Computed values

Crystal; System; Method; E_mix (reference: NbWS4 and NbWTe4 sheets of the same type) [meV atom⁻¹]
NbWTeS3; sheet; DFT (PBEsol); 10.79